Formula  Space group  System  Functional  Remark  Result
InGaZnO4 with an amorphous structure  -  O atom (neighbours Ga at 1.88 Å (which has 4 O), Ga at 1.95 Å (5 O), Zn at 2.03 Å (4 O), In at 2.14 Å (5 O)), defect-free, quenched sample 8  HSE06 ΔSCF on r²SCAN geometries  not checked against measurements; a learned potential made the glass  core-level O 1s binding-energy shift (relative to its element's mean in the defect-free film) 1.12 eV
gaseous MoCl5(AsH3)⁺  -  in loosely held pieces, cation of: (arsine)pentachloromolybdenum  ωB97M-V//ωB97X-D3(BJ)  -  ground-state spin multiplicity 3
regular network Ga-O bond near the interface of a-In3GaZn2O8 with an a-Al2O3 overlayer  -  0.4 Å into the amorphous Al2O3 from interface 1, total charge 0, reaction: Ga-O + HF → Ga-F + H-O  r2SCAN meta-GGA  one path at one site in one model; the end is hardly a minimum; not checked against measurements  reverse barrier 0.03 eV; reaction energy (final less initial state) 0.20 eV
amorphous In-Ga-Zn oxide (In:Ga:Zn = 5:1:6)  -  Zn atom (bonded to 4 O; to 5 O without the defect; 2.26 Å from the defect) at interstitial H (charge +1; as a hydroxyl; nearest metals Zn at 2.3 Å, Zn at 2.5 Å, In at 2.5 Å, In at 2.7 Å and In at 2.9 Å)  r2SCAN meta-GGA  such values missed their lab check; a learned potential made the glass; the sign means little, as η is near 1  quadrupole coupling C_Q of ⁶⁷Zn -13.7 MHz; field-gradient asymmetry η 0.93
α-cristobalite SiO2(101) with a single-silanol density of 4.9 nm⁻²  -  band of the Si-O stretch of OH bonded to Si (mixed with the bend of OH bonded to Si; motion of the slab's own bonds; 5 modes per cell) at the reacting site before the step O-H* + HfCl4 → O-HfCl3* + HCl, 1.6 nm² cell  r²SCAN+rVV10  such values missed their lab check in r2SCAN+rVV10  harmonic wavenumber of the band's lowest mode 889 cm-1; harmonic wavenumber of the band's highest mode 953 cm-1; harmonic wavenumber (as seen by a field normal to the surface) 925 cm-1; harmonic wavenumber (as seen by a field parallel to the surface) 911 cm-1
VN  P-6m2  Cu_{V} center, rich limits set by the pure elements or spontaneous vacancies, ignoring other compounds  r2SCAN meta-GGA  not checked against measurements  solution energy (V-rich, Cu from bulk Cu) 4.81 eV; solution energy (N-rich, Cu from bulk Cu) 2.10 eV
cubic SiC (3C, F-43m) with 3.12% of the carbon atoms replaced by antimony (1.5×10²¹ cm⁻³)  -  periodic array of neutral dopants, at the undoped r2SCAN lattice, no spin-orbit coupling  r2SCAN meta-GGA  not checked against measurements; the Fermi level is uncertain  Fermi level above the conduction band edge 0.504 eV
perovskite SrTiO3:Zn,Ta (1 Zn_Ti + 2 Ta_Ti per 4 f.u.)  -  lowest arrangement found, stress-free, space group P-1, pseudocubic axes a ≤ b ≤ c, single domain at 0 K and fixed strain  DFT-LDA  the same calculation in r2SCAN+rVV10 missed its lab check; functionals disagree on whether it's polar; omits the quantum motion that keeps real SrTiO3 non-polar  permittivity between fields of ±1 MV/cm (along a) 93.3; polarization induced by 1 MV/cm (along a) 8.17 μC/cm²; energy density stored at 1 MV/cm (along a) 3.61 J/cm³
clean Si(001)-(2×1) surface with one Ge substituted just below the reaction site  -  reaction BH3(g) → BH2* + H* (dissociative adsorption) at the two atoms of one dimer (bare Si and bare Si), 2.36 nm² cell  r²SCAN+rVV10  this method missed its lab check on barriers  activation barrier (from the adsorbed state) 0.07 eV; transition-state energy (relative to the separated reactants) -2.13 eV; reverse barrier 0.04 eV
AlNi  Pm-3m  Zr diffusion by exchange with a vacancy, on Al's site, paired with a vacancy of Al  RPBE on r²SCAN geometries  the same calculation in r2SCAN missed its lab check; an upper bound  activation energy of diffusion at a fixed vacancy concentration 1.43 eV
β-Si3N4  P6_3/m  C_{i} center, charge +3, spin 1/2, about Cs symmetry, nucleus: N with 1 C at 1.43 Å and 3 Si at 1.86 to 1.89 Å, 1.43 Å from the atom with the most spin, mean of 2 alike  DD-PBE0 on HSE06 geometries  -  isotropic ¹⁴N hyperfine coupling a 6.73 MHz; axial ¹⁴N hyperfine coupling b (A∥ = a + 2b) 3.28 MHz; quadrupole coupling eQVzz/h of ¹⁴N 2.32 MHz; net spin on the atom (in its Voronoi cell) 0.053 electrons
gaseous Mo(NCMe)  -  name: (acetonitrile)molybdenum  CCSD(T)//ωB97X-D3(BJ)  not checked against measurements  vertical ionization energy 7.15 eV; adiabatic ionization energy (the cation is rearranged) 5.59 eV; vertical electron affinity 0.69 eV